compound  symmetry  theory  result
Ti<sub>4</sub>MnIn<sub>2</sub>Ga (0 1 0)  Pmmm  r²SCAN  work function Φ 4.14 eV
In<sub>2</sub>B  Immm  r²SCAN  magnetic moment 0.00 Bohr magnetons per atom
Nb<sub>2</sub>HgZn<sub>2</sub>Al<sub>2</sub>Si<sub>2</sub>  Cmcm  r²SCAN  energy relative to competing phases 71 meV atom⁻¹; DOS(E<sub>F</sub>) 0.23 per eV per atom
RbKAgO(NO<sub>3</sub>)  Pca2<sub>1</sub>  HSE06  theoretical min. direct gap 2.21 eV